Simulation summary

At the r²SCAN+D3(BJ)-ATM level, gold replacing silver in LaPd4Ag2 (space group I4/mmm) (1 in 8) shows a density of states within about 0.4 eV of the Fermi level of 0.363 states/eV per atom. At the DFT-PBEsol level, Ag2Cu5 (space group I4/mmm) shows a lowest optical phonon at the zone centre (negative if imaginary) of 73.75 cm⁻¹. At the DFT (r2SCAN) level, Pb substituting for Mg in Mg2SiO4 (space group Fd-3m) (1 in 8) shows a theoretical widest gap near the Fermi level of 2.467 eV and a theoretical gap between filled and empty levels of 2.467 eV. When undoped Mg2SiO4 (forsterite, Pnma) is measured, the band gap is 8.7 eV (300 K, normal-incidence specular reflectance). At the DFT (r2SCAN) level, ordered Ge1.5Si1.5N4 (space group R3) shows a theoretical widest gap near the Fermi level of 3.616 eV and a theoretical gap between filled and empty levels of 3.616 eV. According to DFT (r2SCAN), the (110) surface plane of Pd2NiAu (space group P4/mmm) (7.9 Å film) has a net moment of 0.40 μB per atom. According to DFT-PBEsol, the (110) surface plane of MgHfIr2 (space group P4/mmm) (6.8 Å film) (remark: doubtful) has a work function of 4.59 eV. At the MACE-MPA-0 (machine-learned potential) level, YRhNiB2C (space group I-4m2) shows a lowest optical phonon at the zone centre (negative if imaginary) of 105.8 cm⁻¹. According to DFT (r2SCAN), gold replacing cobalt in Co2ZrSi2 (space group I4/mmm) (1 in 10) has a substitution energy of 1.62 eV. At the DFT-PBEsol level, the (10-10) surface plane of NiAs-type NiPo (7.2 Å film) shows a work function of 4.18 eV. According to optB88-vdW, zirconium replacing hafnium (6-fold site) in Ti2Ni-type Hf2Rh (1 in 16) (remark: doubtful: it includes the strain energy of another functional's geometry) has a substitution energy of 0.09 eV. At the DFT (LDA) level, the (100) surface of CsO3 (space group P21/c) (11.6 Å film) shows an ionization potential of 4.03 eV. According to r²SCAN+SOC, the (101) surface plane of Zr4RuRh (space group P4/mmm) (15.6 Å film) has a density of states within about 0.2 eV of the Fermi level of 0.821 states/eV per atom. At the HSE03 level, the (11-20) surface plane of Cs5CuSb2 (space group R-3m) (9.5 Å film) shows an ionization potential of 2.13 eV. At the DFT-PBEsol level, the (110) surface of K2NbCl2Br4 (space group C2/m) (11.7 Å film) shows a density of states within about 0.2 eV of the Fermi level of 1.139 states/eV per atom. According to PET-OMat-S (machine-learned potential), Y2NiGe (space group P2_1/m) has a bulk modulus of 75 GPa. At the DFT-PBEsol level, the (11-20) surface plane of KInH (space group R-3m) (10.2 Å film) shows a theoretical band gap of 0.00 eV.